Computed values

An O atom (bonded to 4 Zn; 3.29 Å from the defect) at interstitial H (charge -1; as a hydroxyl; nearest metals In at 2.3 Å, Zn at 2.4 Å, Zn at 2.5 Å, Zn at 2.5 Å and Zn at 2.6 Å) in amorphous In-Zn oxide (In:Zn = 1:5) was studied in r²SCAN (remark: not checked against measurements; a learned potential made the glass; metals trap two of the electrons, and in HSE06 such forms are almost never as stable as charge +1; without the cell's charged background, about 0.2 eV higher per unit of positive charge; with the core hole its sign may differ), where its ΔEB(O 1s, initial state) with respect to the pristine-film O average equals -0.02 eV and its defect-induced initial-state shift in the O 1s binding energy of the same atom equals -0.14 eV. the gas-phase reaction Ti(OMe)4 + H2 → TiH(OMe)3 + MeOH was studied in ωB97M-V//PBE0-D3(BJ) (remark: not checked against measurements), where its 298 K reaction enthalpy equals 129.2 kJ mol⁻¹, its ΔGr at 298 K and 1 bar equals 117 kJ mol⁻¹, its ΔGr at 500 K and 1 bar equals 107 kJ mol⁻¹ and its ΔGr at 700 K and 1 bar equals 97 kJ mol⁻¹. A Ga atom (bonded to 4 O at 1.81 to 1.94 Å) in amorphous In-Ga-Zn oxide (In:Ga:Zn = 1:4:1) (defect-free, quenched sample 2) was studied in r²SCAN (remark: such values missed their lab check; a learned potential made the glass), where its ⁷¹Ga quadrupole coupling constant (C_Q) equals -27.5 MHz and its quadrupolar asymmetry equals 0.52. Within r²SCAN, the Si-rich antiphase boundary on (0 0 1) with displacement vector 1/3[0 0 -1] in C11b MoSi2 is found to have a largest void radius, taken to atomic centers with no atomic radius subtracted of 1.73 Å. Within optB88-vdW//rev-vdW-DF2, the dissociation of adsorbed N2O into adsorbed NO and N on Ru(0001) at an EtCp precoverage of 1.9 nm⁻² (surface cell area 1.59 nm²) (remark: not checked against measurements) is found to have a reaction energy with each species adsorbed separately of -1.90 eV. Within r²SCAN-D4/SMD//B3LYP-D4, the Zn-O bond-breaking step in the etching of In, Ga, Zn or Sn oxide (e.g. IGZO or ITO, modeled by the Zn(OH)(H2O)2-OGa(OH)2(H2O) cluster) by aqueous OH⁻ (3 additional explicit water molecules, 1 M etchant, hydrolysis) (remark: this method missed its lab check; includes the metal's uptake of water; the metal may hold too few waters; forms with a further bridge, which can be much lower, were left out) is found to have a complexation free energy at 25 °C (reactant complex minus separated reactants) of -36.4 kJ mol⁻¹, a free energy change from the separate reactants to the Zn-O bond-breaking transition state at 25 °C of -9.6 kJ mol⁻¹ and a G_rel of the product complex (25 °C, reference: infinitely separated reactants) of -28.8 kJ mol⁻¹. Within harmonic transition-state theory on r²SCAN+rVV10//rev-vdW-DF2, the reaction Mo((CH3)3CN)2(HN(CH3)2)(NH2)* → Mo((CH3)3CN)2(NH2)* + HN(CH3)2* on Mo/N-terminated β-Mo2N(001) (remark: the same calculation in rev-vdW-DF2 missed its lab check on barriers; the program warned about an electronic state; the barrier may be too low, as DFT didn't follow the whole path) is found to have a decadic logarithm of the forward rate coefficient in s⁻¹ at 200 °C of 9.8, a decadic logarithm of the forward rate coefficient in s⁻¹ at 300 °C of 10.2, a decadic logarithm of the forward rate coefficient in s⁻¹ at 400 °C of 10.5 and a lg(k_rev/s⁻¹) at 300 °C, site-normalised, unit coverages of 4.3. Within PBEsol on HSE06 geometries, the Va_O-Va_O associate in alpha-alumina [R-3c] (charge -1, spin 1/2, about Ci symmetry, nucleus: Al with 3 O at 1.88 to 2.06 Å, with the most spin, mean of 2 alike) (remark: the isotropic part lacks core polarization) is found to have a ²⁷Al isotropic hyperfine coupling constant of 243 MHz and a ²⁷Al dipolar hyperfine coupling b (A∥ = a_iso + 2b) of 22.2 MHz. Within PBEsol on r²SCAN geometries, the model's only Hf atom bonded to four O and three W in the amorphous HfO2 in a stack of W(110)/amorphous HfO2/W(110) stack (remark: atoms' shifts narrowly missed their lab check; one small model of the interface; the stack has a lower, rebuilt form; the shift's zero is unsure by a few tenths of an eV; the frozen core made Hf's shifts 21% too large in test molecules) is found to have an initial-state Hf 4f binding-energy shift (relative to the mean line 3 to 5.5 Å from the metal in the amorphous HfO2) of -0.22 eV. Ge on Si's site next to a vacancy of N in beta-Si3N4 [P63/m] (on the N site with 3 Si neighbours at a mean 1.73 Å, net spin 1 μB at charge 0 and 0 μB at charge -1, in a metastable form at charge -1) was studied in r²SCAN (remark: this method missed its lab check), where its acceptor level (−1/0) above Ev equals 2.43 eV and its acceptor level (−1/0) below Ec equals 2.56 eV. The reaction Si-O + H2O → Si-OH + H-O of one molecule with one Si-O bond in a-SiOCN (11 at.% H, Si40O40N18C10H14 supercell) (at one 1.63 Å bond picked as typical, with the attacked Si bonded to 2 O, 1 N and 1 C, and the leaving O to 2 Si at an angle of 126° to the bond, in the product) was studied in r²SCAN+rVV10 (remark: the glass is a bond-switching model; the attacked bond doesn't fully break), where its distance of the departing oxygen atom from the attacked silicon atom equals 1.93 Å, its distance from the molecule-derived O to the attacked Si site equals 1.69 Å, its distance of the transferred hydrogen atom from the molecule's oxygen atom equals 1.83 Å and its r(leaving O···transferred H) equals 0.99 Å. [TiO2Cl(OH)]2- in aqueous media (tetrahedral geometry, singlet state) was studied in ωB97M-V/SMD//B3LYP-D4 with no outer waters, where its HOMO level equals -9.073 eV, its E_LUMO (possibly a diffuse state) equals 0.829 eV, its ΔG_solv (implicit solvent) equals -917.9 kJ mol⁻¹ and its magnitude of the dipole moment with the center of mass as origin equals 6.60 D. Within r²SCAN-D4//PBE0-D3(BJ), the gas-phase reaction Ru(acac)3 + NH3 → Ru(NH2)(acac)2 + Hacac (acac: acetylacetonato) (remark: not checked against measurements; the saddle lies below the separated products; a lower saddle may have been missed; the barrier from the reactants' complex may be much higher) is found to have a single-step enthalpy barrier at 298 K from separated reactants of 109.0 kJ mol⁻¹. the ionizing collision of an electron with a free GeF4(OH2) molecule producing GeF3(OH2) + F⁺ + 2e was studied in r²SCAN-D4//ωB97X-D3(BJ) (remark: not checked against measurements), where its 0 K thermochemical threshold energy equals 22.63 eV. a pair of neutral Fe and La atoms in vacuum (lowest electronic state found, relative to the separated-atom limit) was studied in scalar-relativistic ωB97M-V (remark: not checked against measurements), where its interaction energy at a separation of 1.3 Å equals 26.70 eV, its interaction energy at a separation of 1.4 Å equals 14.67 eV, its interaction energy at a separation of 1.5 Å equals 7.361 eV, its interaction energy at a separation of 1.6 Å equals 3.110 eV, its interaction energy at a separation of 1.8 Å equals -0.231 eV and its interaction energy at a separation of 2 Å equals -1.202 eV. Within r²SCAN-D4//ωB97X-D3(BJ), gas-phase SH⁺ formation via e⁻ + Nb(SH)4 → Nb(SH)3 + SH⁺ + 2e⁻ (remark: not checked against measurements) is found to have a 0 K thermochemical threshold energy of 13.89 eV. Within B2GP-PLYP-D3(BJ)//ωB97X-D3(BJ), the gas-phase dissociative electron attachment e⁻ + GaMe(NEt2) → GaMe + NEt2⁻ (remark: not checked against measurements) is found to have a 0 K thermochemical threshold energy of 0.94 eV. Within binary-encounter-Bethe (BEB) theory on Hartree-Fock orbitals with an ωB97M-V threshold, gaseous GeCl3(dmp) (name: trichloro(3-dimethylaminopropyl)germane) (remark: not checked against measurements) is found to have a maximum total electron-impact ionization cross section of 26.7 Å² and an E(σ_max) for electron-impact ionization of 74 eV. A C atom (in C2F3O2; bonded to 3 F and C) of reacted CF3COOH (split into C2F3O2 (on Ti) and H (on N)) on bare TiN(100) surface (surface concentration Γ = 0.86 nm⁻²) was studied in r²SCAN ΔSCF on r²SCAN+rVV10 geometries (remark: its lab check passed, but had no case like this; other products may be lower; a charge-transfer final state, so the main line may lie higher), where its EB(C 1s) (EF = 0, calibrated to one experimental line) equals 292.58 eV. the gas-phase reaction SiCl3OCH(CH3)2 → SiCl3OC(CH3)2 + H was studied in RPBE//PBE0-D3(BJ) (remark: not checked against measurements), where its ΔHr(T = 298 K) equals 365.7 kJ mol⁻¹. Co solute at the Σ13(510)[001] symmetric tilt grain boundary of fcc Cu (solute coverage of 1.02 nm⁻²) was studied in GGA-PBEsol (remark: the same calculation in r2SCAN missed its lab check; the functionals disagree on the sign), where its most negative segregation energy among the sites, from the most stable site in bulk Cu (negative = attractive) equals 0.21 eV. Within r²SCAN, a Zn atom (neighbours O at 1.86, 1.90 and 2.11 Å; nearest metal Ga at 2.75 Å; 2.11 Å from the defect) at an O vacancy (charge +1; the missing O was bonded to 2 Ga and 1 Zn; nearest metals Ga at 1.8 Å, Ga at 1.8 Å, Zn at 2.1 Å, Zn at 2.9 Å and Zn at 3.6 Å) in amorphous InGaZnO4 of low density (5.24 g/cm³) (remark: a learned potential made the glass; the structure isn't a minimum in HSE06; this form is never the stable one in HSE06) is found to have a s-projected atomic spin population (PAW sphere) of 0.004 electrons, a p component of the local spin magnetization in the PAW sphere of 0.024 electrons and a spin-up minus spin-down d occupation in the atom's PAW sphere of 0.025 electrons. Vanadium at the aluminum position in Al7BN8 [Cm] (ordered alloy, Wyckoff position 4b, coordinated by 4 N at an average distance of 1.90 Å) was studied in r²SCAN with HSE06 band edges (remark: a charge may not be stable; the carriers may be the host's own; this method missed its lab check), where its lower end of the stable charge-state range equals -2 e. the gas-phase dissociation HfI3 → HfI2 + I was studied in PBE0-D3(BJ)//ωB97X-D3(BJ) (remark: not checked against measurements; includes a large, rough spin-orbit shift), where its BDE(0 K) equals 3.78 eV.